Calculated properties

[MACE-MPA-0 (machine-learned potential)] Hf2NiAl3 (No. 166): elastic stiffness coefficient c44 = 81.93 GPa, isotropic Poisson ratio (VRH) = 0.239, polycrystalline longitudinal sound velocity = 5.332 km s⁻¹, transverse wave speed cT in a polycrystalline solid = 3.123 km s⁻¹, θD from elastic constants = 405.9 K
[PET-OMat-S (machine-learned potential)] Pt2In3 (P-3m1): elastic stiffness coefficient c44 = 42.66 GPa, isotropic Poisson ratio (VRH) = 0.339, polycrystalline longitudinal sound velocity = 3.578 km s⁻¹, transverse wave speed cT in a polycrystalline solid = 1.765 km s⁻¹, θD from elastic constants = 214.3 K